First-principles data

Formula & Functional & Work of separation per unit area [J m-2] & Shortest film–substrate distance [Å] & Interfacial dipole energy [eV] \\
\hline
Fm-3m NaCl(100) on I-4 ZnAl2Se4(100) & r2SCAN+rVV10 & 0.147 & 3.31 & 0.00390 \\
film of AlGaN$_{2}$(010) [wurtzite (10-10)] on TeO$_{3}$(10$\bar{1}$1) & r2SCAN+rVV10 & 2.32 & 1.47 & -2.08 \\